First-principles data

Task: estimate the GGA-PBEsol result for Ba2SbNbS6 [P-3m1] (on the lattice of Ba2SbNbSe6).
Answer: calculated direct gap E$_{g}$,dir 0.550 eV